{"compound": "second transition state in the aqueous cleavage of the Hf-O bond of Hf(OH)3-OY(OH)2(H2O) (a cluster model of doped or mixed HfO2) by F⁻", "system": "3 further explicit waters, etchant at 1 mol/L, a path on which the metal first binds the new group; at this point: Hf-O breaks", "method": "B3LYP-D4/C-PCM", "length of the Hf–O bond to the leaving group [angstrom]": 3.302, "magnitude of the unstable-mode frequency [cm-1]": 101}
{"compound": "MoOCl4 adsorbed on Si(100)-(2×1), with one OH and one H on each dimer, and every OH on the same side of the row", "system": "coverage 0.85 per nm², intact", "method": "r2SCAN+rVV10", "remark": "the gap nearly closes, so it's sensitive to the cell and method; at best metastable, as a reacted form is lower in r2SCAN+rVV10", "net Bader charge of the adsorbate [e]": -0.43, "vacuum energy level shift on adsorption [eV]": 1.40, "absolute value of the Hirshfeld magnetic moment on the adsorbate [μB]": 0.46}